An O atom (of a hydroxyl; neighbours Zn at 2.07 Å (which has 5 O), In at 2.25 Å (4 O), In at 2.27 Å (6 O); H at 0.984 Å; 0.98 Å from the defect) at an O vacancy holding two H (charge +2; as one H on metal and a hydroxyl; the missing O was bonded to 2 In and 2 Zn; nearest metals In at 1.9 Å, Zn at 2.1 Å, Zn at 2.2 Å, Ga at 3.1 Å and In at 3.2 Å) in amorphous In-Ga-Zn-O (In:Ga:Zn = 1:1:4) was studied in r2SCAN ΔSCF (remark: a learned potential made the glass; without the cell's charged background, about 0.2 eV higher per unit of positive charge), where its ΔEB(O 1s) with respect to the pristine-film O average equals 0.86 eV.
A surface O atom (bonded to 3 La, and to Zr of the adsorbate; 0.9 Å below the adsorbate-free surface's top heavy atom) beside the adsorbed product of the step O-H* + ZrCl4 → O-ZrCl3* + HCl on hexagonal La2O3(0001) hydroxylated to 10.0 OH groups/nm² (surface coverage 0.83 nm⁻²) was studied in HSE06 ΔSCF on r2SCAN+rVV10 geometries (remark: its lab check passed, but had no case like this; one of several forms of this termination; the surface is metastable, as it has a lower form; the substrate's O line converged slowly; the product may have lower forms; a little less sure, as it converged slowly), where its ΔBE(O 1s) vs. the substrate peak equals 1.13 eV.